Simulation summary

## a-InGaZnO₄ cooled at a rate of 270 × 10¹² K/s, Zn atom (neighbours O at 1.91, 1.97, 1.98, 2.16 and 2.47 Å; nearest metal In at 2.99 Å), defect-free, quenched sample 1
LAK ΔSCF on r2SCAN geometries results
remark: not checked against measurements; a learned potential made the glass
core-level Zn 2p binding-energy shift (relative to its element's mean in the defect-free film): 0.32 eV